DFT results

Ca-doped wurtzite ZnO with Ca on 33.3% of cation sites, stress-free, one quasi-random Zn32Ca16O48 cell, uniform polarization reversal through the layered hexagonal structure; DFT (LDA) (remark: the same calculation in r2SCAN+rVV10 missed its lab check; real films switch at far lower fields); intrinsic coercive field from the path's steepest slope (forward): 9.6 MV/cm; intrinsic coercive field from the path's steepest slope (backward): 9.6 MV/cm
polar orthorhombic Hf0.5Zr0.5O2 with Si substituting for 3.12% of the cations, stress-free, one quasi-random Zr16Hf15SiO64 cell, uniform polarization reversal with the polar and spacer layers swapping roles; r2SCAN+rVV10 (remark: this method missed its lab check; another path to the same state is lower; real films switch at far lower fields); intrinsic coercive field from the path's steepest slope (forward): 12.3 MV/cm; intrinsic coercive field from the path's steepest slope (backward): 14.2 MV/cm
wz-AlN:Mg,Zr with 16.7% Mg and 16.7% Zr as percentages of all cation sites, stress-free, one quasi-random Al32Mg8Zr8N48 cell, uniform polarization reversal through the layered hexagonal structure; DFT-PBEsol (remark: the same calculation in r2SCAN+rVV10 missed its lab check; real films switch at far lower fields); intrinsic coercive field from the path's steepest slope (forward): 12.2 MV/cm; intrinsic coercive field from the path's steepest slope (backward): 11.8 MV/cm
polar orthorhombic HfO2 with Ce substituting for 25% of the cations, stress-free, one quasi-random Hf24Ce8O64 cell, uniform polarization reversal with the polar and spacer layers swapping roles; DFT-PBEsol (remark: the same calculation in r2SCAN+rVV10 missed its lab check; real films switch at far lower fields); intrinsic coercive field from the path's steepest slope (forward): 7.4 MV/cm; intrinsic coercive field from the path's steepest slope (backward): 4.1 MV/cm
wz-Al0.67Sc0.33N with O impurities on 12.5% of anion lattice sites, compensated by vacancies on 4.17% of cation lattice sites, stress-free, one quasi-random Al30Sc16N42O6 cell, uniform polarization reversal through the layered hexagonal structure; DFT-r2SCAN (remark: the same calculation in r2SCAN+rVV10 missed its lab check; real films switch at far lower fields); intrinsic coercive field from the path's steepest slope (forward): 14.5 MV/cm; intrinsic coercive field from the path's steepest slope (backward): 14.2 MV/cm
Ga-doped wurtzite Al0.83Sc0.17N with Ga on 50% of cation sites, stress-free, one quasi-random Ga24Al16Sc8N48 cell, uniform polarization reversal through the layered hexagonal structure; DFT-r2SCAN (remark: the same calculation in r2SCAN+rVV10 missed its lab check; real films switch at far lower fields); intrinsic coercive field from the path's steepest slope (forward): 31.3 MV/cm; intrinsic coercive field from the path's steepest slope (backward): 30.9 MV/cm
noncentrosymmetric orthorhombic Pca2₁ polymorph of HfO2, (011) film at -1% biaxial strain, uniform polarization reversal with oxygen crossing the cation planes, through Pbcm; r2SCAN+rVV10 (remark: this method missed its lab check; real films switch at far lower fields); intrinsic coercive field from the path's steepest slope (forward): 17.9 MV/cm; intrinsic coercive field from the path's steepest slope (backward): 18.0 MV/cm
polar orthorhombic (Pca21) ZrO2 with Sc on 6.25% of the cation sites and compensating vacancies on 1.56% of the O sites, (001) film at -3% biaxial strain, one quasi-random Zr30Sc2O63 cell, uniform polarization reversal with oxygen crossing the cation planes, through Pbcm; DFT-PBEsol (remark: the same calculation in r2SCAN+rVV10 missed its lab check; real films switch at far lower fields); intrinsic coercive field from the path's steepest slope (forward): 16.1 MV/cm; intrinsic coercive field from the path's steepest slope (backward): 17.0 MV/cm
wz-AlN:Zn,Ti with 12.5% Zn and 12.5% Ti as percentages of all cation sites, stress-free, one quasi-random Al36Zn6Ti6N48 cell, uniform polarization reversal through the layered hexagonal structure; r2SCAN+rVV10 (remark: this method missed its lab check; real films switch at far lower fields); intrinsic coercive field from the path's steepest slope (forward): 21.3 MV/cm; intrinsic coercive field from the path's steepest slope (backward): 21.5 MV/cm
Pca21-phase ZrO2 doped with 6.25% Y and 3.12% Ge (cation-site basis) and containing 1.56% compensating O vacancies (O-site basis), stress-free, one quasi-random Zr29Y2GeO63 cell, uniform polarization reversal with the polar and spacer layers swapping roles; r2SCAN+rVV10 (remark: this method missed its lab check; real films switch at far lower fields); intrinsic coercive field from the path's steepest slope (forward): 9.1 MV/cm; intrinsic coercive field from the path's steepest slope (backward): 6.0 MV/cm
Pca2₁ ZrO2 with 6.25% Gd on cation sites, compensated by vacancies on 1.56% of O sites, (001) film at -1% biaxial strain, one quasi-random Zr30Gd2O63 cell, uniform polarization reversal through the tetragonal structure; DFT-PBEsol (remark: the same calculation in r2SCAN+rVV10 missed its lab check; real films switch at far lower fields); intrinsic coercive field from the path's steepest slope (forward): 6.8 MV/cm; intrinsic coercive field from the path's steepest slope (backward): 5.0 MV/cm
polar orthorhombic ZrO2 with Sn substituting for 18.8% of the cations, stress-free, one quasi-random Zr26Sn6O64 cell, uniform polarization reversal through the tetragonal structure; r2SCAN+rVV10 (remark: this method missed its lab check; real films switch at far lower fields); intrinsic coercive field from the path's steepest slope (forward): 11.2 MV/cm; intrinsic coercive field from the path's steepest slope (backward): 8.2 MV/cm
polar orthorhombic ZrO2 with Ge substituting for 6.25% of the cations, (001) film at +1% biaxial strain, one quasi-random Zr30Ge2O64 cell, uniform polarization reversal with the polar and spacer layers swapping roles; DFT (LDA) (remark: the same calculation in r2SCAN+rVV10 missed its lab check; real films switch at far lower fields); intrinsic coercive field from the path's steepest slope (forward): 4.9 MV/cm; intrinsic coercive field from the path's steepest slope (backward): 5.0 MV/cm
wurtzite AlN with La on 16.7% of the cation sites, with the dopants filling adjacent basal planes in turn, stress-free, Al40La8N48 cell, uniform polarization reversal through the layered hexagonal structure; DFT (LDA) (remark: the same calculation in r2SCAN+rVV10 missed its lab check; real films switch at far lower fields); intrinsic coercive field from the path's steepest slope (forward): 32.3 MV/cm; intrinsic coercive field from the path's steepest slope (backward): 32.2 MV/cm
polar orthorhombic HfO2 with Ti substituting for 6.25% of the cations, (111) film at -3% biaxial strain, one quasi-random Hf30Ti2O64 cell, uniform polarization reversal through the tetragonal structure; r2SCAN+rVV10 (remark: this method missed its lab check; real films switch at far lower fields); intrinsic coercive field from the path's steepest slope (forward): 11.6 MV/cm; intrinsic coercive field from the path's steepest slope (backward): 12.1 MV/cm
Sc-doped polar orthorhombic (Pca2_1) Hf0.5Zr0.5O2 with Sc on 6.25% of cation sites, compensating vacancies on 1.56% and uncompensated vacancies on 3.12% of the O sites, stress-free, one quasi-random Hf15Zr15Sc2O61 cell, uniform polarization reversal with the polar and spacer layers swapping roles; DFT-PBEsol (remark: the same calculation in r2SCAN+rVV10 missed its lab check; real films switch at far lower fields); intrinsic coercive field from the path's steepest slope (forward): 10.8 MV/cm; intrinsic coercive field from the path's steepest slope (backward): 5.9 MV/cm
Hf0.5Zr0.5O2:(Gd,Ta) in the polar Pca2₁ phase, on 6.25% and 6.25% of cation sites respectively, stress-free, one quasi-random Hf14Zr14Gd2Ta2O64 cell, uniform polarization reversal with oxygen crossing the cation planes, through Pbcm; r2SCAN+rVV10 (remark: this method missed its lab check; real films switch at far lower fields); intrinsic coercive field from the path's steepest slope (forward): 15.7 MV/cm; intrinsic coercive field from the path's steepest slope (backward): 15.6 MV/cm
Pca21-phase HfO2 doped with 6.25% Gd and 6.25% Sc (cation-site basis) and containing 3.12% compensating O vacancies (O-site basis), stress-free, one quasi-random Hf28Gd2Sc2O62 cell, uniform polarization reversal with oxygen crossing the cation planes, through Pbcm; r2SCAN+rVV10 (remark: this method missed its lab check; real films switch at far lower fields); intrinsic coercive field from the path's steepest slope (forward): 20.0 MV/cm; intrinsic coercive field from the path's steepest slope (backward): 21.5 MV/cm
polar orthorhombic (Pca21) Hf0.5Zr0.5O2 with Ce on 6.25% of the cation sites, (111) film at -3% biaxial strain, one quasi-random Hf15Zr15Ce2O64 cell, uniform polarization reversal with the polar and spacer layers swapping roles; DFT-PBEsol (remark: the same calculation in r2SCAN+rVV10 missed its lab check; real films switch at far lower fields); intrinsic coercive field from the path's steepest slope (forward): 7.1 MV/cm; intrinsic coercive field from the path's steepest slope (backward): 7.8 MV/cm
polar orthorhombic (Pca21) Hf0.5Zr0.5O2 with Sc on 6.25% of the cation sites and Ta on 6.25% of the cation sites, stress-free, one quasi-random Hf14Zr14Sc2Ta2O64 cell, uniform polarization reversal with the polar and spacer layers swapping roles; r2SCAN+rVV10 (remark: this method missed its lab check; another path to the same state is lower; real films switch at far lower fields); intrinsic coercive field from the path's steepest slope (forward): 15.4 MV/cm; intrinsic coercive field from the path's steepest slope (backward): 15.4 MV/cm
polar orthorhombic (Pca21) ZrO2 with Y on 6.25% of the cation sites and F on 3.12% of the anion sites, stress-free, one quasi-random Zr30Y2O62F2 cell, uniform polarization reversal with the polar and spacer layers swapping roles; DFT-r2SCAN (remark: the same calculation in r2SCAN+rVV10 missed its lab check; real films switch at far lower fields); intrinsic coercive field from the path's steepest slope (forward): 9.8 MV/cm; intrinsic coercive field from the path's steepest slope (backward): 5.9 MV/cm
wurtzite AlN with Zr on 12.5% of the cation sites and compensating vacancies on 4.17% of the cation sites, stress-free, one quasi-random Al40Zr6N48 cell, uniform polarization reversal through the layered hexagonal structure; r2SCAN+rVV10 (remark: this method missed its lab check; real films switch at far lower fields); intrinsic coercive field from the path's steepest slope (forward): 20.7 MV/cm; intrinsic coercive field from the path's steepest slope (backward): 20.4 MV/cm
polar orthorhombic (Pca21) HfO2 with Fe on 18.8% of the cation sites and compensating vacancies on 4.69% of the O sites, stress-free, one quasi-random Hf26Fe6O61 cell, uniform polarization reversal with oxygen crossing the cation planes, through Pbcm; DFT-PBEsol (remark: the same calculation in r2SCAN+rVV10 missed its lab check; an electronic state is unsure; real films switch at far lower fields); intrinsic coercive field from the path's steepest slope (forward): 19.0 MV/cm; intrinsic coercive field from the path's steepest slope (backward): 22.6 MV/cm
polar o-Hf0.5Zr0.5O2 (Pca2_1) with a cation sublattice that is 12.5% Mo and 6.25% vacant, the vacancies compensating the Mo, stress-free, one quasi-random Zr14Hf12Mo4O64 cell, uniform polarization reversal through the tetragonal structure; DFT (LDA) (remark: the same calculation in r2SCAN+rVV10 missed its lab check; the tetragonal structure is distorted; real films switch at far lower fields); intrinsic coercive field from the path's steepest slope (forward): 22.1 MV/cm; intrinsic coercive field from the path's steepest slope (backward): 15.5 MV/cm
Pca2₁ HfO2 with 18.8% Sc on cation sites, compensated by vacancies on 4.69% of O sites, stress-free, one quasi-random Hf26Sc6O61 cell, uniform polarization reversal with the polar and spacer layers swapping roles; DFT-r2SCAN (remark: the same calculation in r2SCAN+rVV10 missed its lab check; the polar phase is strongly distorted; a more distorted form of the stress-free polar phase is lower; real films switch at far lower fields); intrinsic coercive field from the path's steepest slope (forward): 7.0 MV/cm; intrinsic coercive field from the path's steepest slope (backward): 2.0 MV/cm
HfO2, polar orthorhombic Pca21 structure, O sublattice 4.69% vacant with no charge compensation, stress-free, Hf32O61 cell, uniform polarization reversal with the polar and spacer layers swapping roles; DFT (LDA) (remark: the same calculation in r2SCAN+rVV10 missed its lab check; real films switch at far lower fields); intrinsic coercive field from the path's steepest slope (forward): 19.2 MV/cm; intrinsic coercive field from the path's steepest slope (backward): 12.9 MV/cm
wurtzite Al0.75Sc0.25N with Ca on 2.08% of the cation sites and Zr on 2.08% of the cation sites, stress-free, one quasi-random Al34Sc12ZrCaN48 cell, uniform polarization reversal through the layered hexagonal structure; DFT-r2SCAN (remark: the same calculation in r2SCAN+rVV10 missed its lab check; real films switch at far lower fields); intrinsic coercive field from the path's steepest slope (forward): 18.1 MV/cm; intrinsic coercive field from the path's steepest slope (backward): 17.0 MV/cm
Pca2₁ Hf0.5Zr0.5O2 with 6.25% Gd on cation sites, compensated by vacancies on 1.56% of O sites, (001) film at -2% biaxial strain, one quasi-random Hf15Zr15Gd2O63 cell, uniform polarization reversal through the tetragonal structure; DFT-PBEsol (remark: the same calculation in r2SCAN+rVV10 missed its lab check; real films switch at far lower fields); intrinsic coercive field from the path's steepest slope (forward): 10.0 MV/cm; intrinsic coercive field from the path's steepest slope (backward): 6.1 MV/cm
polar orthorhombic ZrO2 with Ce substituting for 6.25% of the cations, (001) film at +1% biaxial strain, one quasi-random Zr30Ce2O64 cell, uniform polarization reversal with the polar and spacer layers swapping roles; DFT (LDA) (remark: the same calculation in r2SCAN+rVV10 missed its lab check; real films switch at far lower fields); intrinsic coercive field from the path's steepest slope (forward): 8.6 MV/cm; intrinsic coercive field from the path's steepest slope (backward): 8.6 MV/cm
polar orthorhombic (Pca21) ZrO2 with Te on 6.25% of the cation sites, stress-free, one quasi-random Zr30Te2O64 cell, uniform polarization reversal through the tetragonal structure; DFT-r2SCAN (remark: the same calculation in r2SCAN+rVV10 missed its lab check; real films switch at far lower fields); intrinsic coercive field from the path's steepest slope (forward): 16.3 MV/cm; intrinsic coercive field from the path's steepest slope (backward): 17.2 MV/cm
polar orthorhombic ZrO2 with Ge substituting for 3.12% of the cations, stress-free, one quasi-random Zr31GeO64 cell, uniform polarization reversal with oxygen crossing the cation planes, through Pbcm; DFT-r2SCAN (remark: the same calculation in r2SCAN+rVV10 missed its lab check; real films switch at far lower fields); intrinsic coercive field from the path's steepest slope (forward): 15.5 MV/cm; intrinsic coercive field from the path's steepest slope (backward): 15.5 MV/cm
polar orthorhombic (Pca21) HfO2 with Al on 6.25% of the cation sites and compensating vacancies on 1.56% of the O sites, (001) film at -1% biaxial strain, one quasi-random Hf30Al2O63 cell, uniform polarization reversal through the tetragonal structure; DFT-PBEsol (remark: the same calculation in r2SCAN+rVV10 missed its lab check; the tetragonal structure is distorted; real films switch at far lower fields); intrinsic coercive field from the path's steepest slope (forward): 18.1 MV/cm; intrinsic coercive field from the path's steepest slope (backward): 9.5 MV/cm